Computed values

## MoSn2O6 (P321, trigonal)
r²SCAN+U results
remark: has imaginary modes; without LO-TO splitting
highest-frequency Γ mode without LO–TO splitting: 741 1/cm

## La2Hf2O5Se2 (I4/mmm)
DFT-r2SCAN results
remark: without LO-TO splitting
highest-frequency Γ mode without LO–TO splitting: 863 1/cm

## DyAs (Fm-3m)
DFT-r2SCAN results
remark: without LO-TO splitting
highest-frequency Γ mode without LO–TO splitting: 158 1/cm

## SnAs2O4 (P21/c, monoclinic)
DFT-r2SCAN results
remark: without LO-TO splitting
highest-frequency Γ mode without LO–TO splitting: 787 1/cm

## OsTb6I10 (P-1, triclinic)
r²SCAN+rVV10 results
remark: without LO-TO splitting
highest-frequency Γ mode without LO–TO splitting: 177 1/cm

## low-temperature Ir2LaSi2
DFT-r2SCAN results
remark: without LO-TO splitting
highest-frequency Γ mode without LO–TO splitting: 404 1/cm

## V3Mn3Ag2O12 (C2/c, monoclinic)
r²SCAN+U results
remark: without LO-TO splitting
highest-frequency Γ mode without LO–TO splitting: 873 1/cm

## AuYSe2 (Pmn21, orthorhombic)
r²SCAN+rVV10 results
remark: without LO-TO splitting
highest-frequency Γ mode without LO–TO splitting: 236 1/cm

## AlCuGeSe4 (I-4, tetragonal)
DFT-r2SCAN results
remark: without LO-TO splitting
highest-frequency Γ mode without LO–TO splitting: 360 1/cm

## Rb2Sn(IO3)6 (R-3)
DFT-r2SCAN results
remark: without LO-TO splitting
highest-frequency Γ mode without LO–TO splitting: 823 1/cm

## ordered ZnSe0.5S0.5 (R3m, rhombohedral)
DFT-r2SCAN results
remark: without LO-TO splitting
highest-frequency Γ mode without LO–TO splitting: 301 1/cm

## ThWO7Te (P21/c, monoclinic)
DFT-r2SCAN results
remark: without LO-TO splitting
highest-frequency Γ mode without LO–TO splitting: 918 1/cm

## AlLiK2H6 (R-3m, rhombohedral)
DFT-r2SCAN results
remark: without LO-TO splitting
highest-frequency Γ mode without LO–TO splitting: 1545 1/cm

## MnRbO4 (Pnma, orthorhombic)
DFT-r2SCAN results
remark: without LO-TO splitting
highest-frequency Γ mode without LO–TO splitting: 1024 1/cm

## CrGdTeO6 (P-31c, trigonal)
r²SCAN+U results
remark: without LO-TO splitting
highest-frequency Γ mode without LO–TO splitting: 738 1/cm

## K3NdP2O8 (P21/m, monoclinic)
DFT-r2SCAN results
remark: has imaginary modes; without LO-TO splitting
highest-frequency Γ mode without LO–TO splitting: 1102 1/cm